First-principles data

| formula | symmetry | case | theory | remark | ρ_0 [μΩ·cm] | specific residual resistivity of the defects ρ_0/c [μΩ cm per % of sites] |
|---|---|---|---|---|---|---|
| ZrN | Fm-3m | randomly placed N vacancies, 2.9 per 100 lattice sites, or 6% of the N sites, atoms at rest, averaged over directions | PBEsol + Kubo-Greenwood | not checked against measurements | 31.9 | 11 |
| tantalum monocarbide | Fm-3m | randomly distributed substitutional H on C sites, 6% of C sites, equivalent to 2.9 per 100 total lattice sites, no thermal vibrations, isotropic average | PBEsol + Kubo-Greenwood | not checked against measurements | 32.8 | 11 |
| zirconium trialuminide | Pm-3m | randomly distributed substitutional Al on Zr sites, 23% of Zr sites, equivalent to 5.8 per 100 total lattice sites, no thermal vibrations, isotropic average | PBEsol + Kubo-Greenwood | not checked against measurements | 60.0 | 10 |
| ditantalum nitride | P-3m1 | randomly distributed substitutional H on N sites, 36% of N sites, equivalent to 12.1 per 100 total lattice sites, no thermal vibrations, isotropic average | LDA + Kubo-Greenwood on PBEsol geometries | not checked against measurements; a cell changed shape, which a film might not allow | 123 | 10 |